Task: estimate the r²SCAN0 result for ordered Hf0.0625Zr0.9375O2 (No. 1).
Answer: ΔE_f -3.8 eV per atom

Q: What does r2SCAN give for CoPt2V (No. 123)?
A: The ΔE_f is -0.4 eV per atom.